Relaxed structures from a DFT study of the reaction PHC(CH3)3* → PH* + H* + CH2C(CH3)2(g) (β-hydride elimination; the group's β H atom goes to a surface P atom that is bonded to its site) at two bonded surface atoms (Ga-PHC(CH3)3 and P-H) on otherwise clean GaP(110)

They can include metastable forms and reference structures, such as a clean host or a free molecule. Learned potentials proposed many of the starting structures, and made any amorphous part.

A slab (C4Ga30H23P31), relaxed in r2SCAN+rVV10 with the first 24 atoms held:
88
Lattice="11.5332 0 0 0 10.8736 0 0 0 27.5" pbc="T T F"
H 1.922 3.625 6
H 5.767 3.625 6
H 9.611 3.625 6
H 1.922 9.062 6
H 5.767 9.062 6
H 9.611 9.062 6
H 0 0.534 6.114
H 3.844 0.534 6.114
H 7.689 0.534 6.114
H 0 5.97 6.114
H 3.844 5.97 6.114
H 7.689 5.97 6.114
P 0 1.359 7.282
P 3.844 1.359 7.282
P 7.689 1.359 7.282
Ga 1.922 2.718 7.282
Ga 5.767 2.718 7.282
Ga 9.611 2.718 7.282
P 0 6.796 7.282
P 3.844 6.796 7.282
P 7.689 6.796 7.282
Ga 1.922 8.155 7.282
Ga 5.767 8.155 7.282
Ga 9.611 8.155 7.282
P 1.923 4.021 9.211
P 5.768 4.005 9.232
P 9.61 4.013 9.217
Ga 3.854 5.372 9.176
Ga 7.685 5.37 9.176
Ga 11.529 5.372 9.172
P 1.922 9.448 9.218
P 5.769 9.447 9.217
P 9.608 9.452 9.215
Ga 3.847 10.805 9.164
Ga 7.687 10.814 9.177
Ga 11.532 10.809 9.178
P 3.849 1.296 11.088
P 7.688 1.288 11.114
P 11.53 1.288 11.12
Ga 1.917 2.651 11.103
Ga 9.605 2.655 11.122
P 3.849 6.701 11.13
P 7.695 6.701 11.127
P 11.523 6.709 11.116
Ga 1.92 8.062 11.103
Ga 5.775 8.066 11.107
Ga 9.607 8.086 11.112
Ga 5.779 2.664 11.164
P 1.923 4.045 13.024
P 1.911 9.456 13.019
P 5.79 9.46 13.022
P 9.599 9.485 13.023
Ga 3.852 10.763 12.976
Ga 7.68 0.001 13.109
P 5.773 3.968 13.12
P 9.604 4.009 13.066
Ga 3.89 5.373 13.124
Ga 7.664 5.368 13.115
Ga 11.516 5.387 13.101
Ga 11.53 10.826 13.092
Ga 1.92 7.708 14.532
Ga 5.773 7.717 14.545
Ga 9.617 7.739 14.533
Ga 1.799 2.336 14.555
Ga 9.59 2.254 14.596
P 3.886 1.34 14.833
Ga 5.925 2.679 15.129
P 7.705 6.604 15.148
P 11.529 6.59 15.146
P 7.692 1.112 15.166
P 11.52 1.112 15.185
P 3.843 6.603 15.154
H 3.692 0.458 15.925
H 6.018 5 16.847
P 5.258 3.821 17.066
H 8.155 2.716 17.41
H 6.276 1.049 17.799
H 8.065 4.343 18.104
C 7.805 3.295 18.267
C 6.303 3.122 18.479
C 5.951 1.644 18.656
H 4.875 1.505 18.79
H 8.351 2.94 19.149
H 6.453 1.246 19.544
H 6.097 4.968 19.624
C 5.877 3.903 19.727
H 4.808 3.794 19.921
H 6.424 3.529 20.599

A slab (Ga30H15P31), relaxed in r2SCAN+rVV10 with the first 24 atoms held:
76
Lattice="11.5332 0 0 0 10.8736 0 0 0 27.5" pbc="T T F"
H 1.922 3.625 6
H 5.767 3.625 6
H 9.611 3.625 6
H 1.922 9.062 6
H 5.767 9.062 6
H 9.611 9.062 6
H 0 0.534 6.114
H 3.844 0.534 6.114
H 7.689 0.534 6.114
H 0 5.97 6.114
H 3.844 5.97 6.114
H 7.689 5.97 6.114
P 0 1.359 7.282
P 3.844 1.359 7.282
P 7.689 1.359 7.282
Ga 1.922 2.718 7.282
Ga 5.767 2.718 7.282
Ga 9.611 2.718 7.282
P 0 6.796 7.282
P 3.844 6.796 7.282
P 7.689 6.796 7.282
Ga 1.922 8.155 7.282
Ga 5.767 8.155 7.282
Ga 9.611 8.155 7.282
Ga 7.689 10.801 9.137
P 1.921 4.005 9.212
P 5.767 4.01 9.233
P 9.613 4.007 9.233
Ga 0.006 5.363 9.17
Ga 3.838 5.364 9.173
Ga 7.693 5.367 9.172
P 1.921 9.447 9.233
P 5.759 9.448 9.208
P 9.62 9.453 9.204
Ga 0.005 10.821 9.194
Ga 3.841 10.814 9.181
P 7.693 1.284 11.043
P 3.845 1.317 11.114
P 11.528 1.299 11.145
Ga 1.908 2.663 11.128
P 0.026 6.683 11.124
P 3.814 6.676 11.135
P 7.695 6.728 11.103
Ga 5.725 8.026 11.061
Ga 9.659 8.044 11.064
Ga 5.781 2.663 11.163
Ga 9.611 2.668 11.169
Ga 1.92 8.108 11.161
Ga 7.694 10.597 12.785
P 5.704 9.419 12.958
P 9.691 9.434 12.958
Ga 3.865 0.002 13.067
P 1.911 4.031 13.063
P 5.815 3.999 13.108
P 9.571 3.983 13.118
Ga 3.878 5.355 13.142
Ga 7.705 5.413 13.084
Ga 11.484 5.361 13.12
P 1.907 9.545 13.102
Ga 11.501 0.073 13.193
Ga 5.751 7.721 14.512
Ga 9.63 7.741 14.513
P 7.712 1.026 14.621
Ga 1.918 7.728 14.55
Ga 1.756 2.379 14.679
P 3.95 1.508 14.979
Ga 9.415 2.622 15.088
Ga 6.168 2.73 15.095
P 7.692 6.667 15.114
P 3.844 6.6 15.166
P 11.53 6.595 15.153
P 11.407 1.237 15.287
H 7.693 0.204 15.772
H 3.808 0.576 16.038
P 7.786 3.258 16.776
H 7.804 4.677 16.762
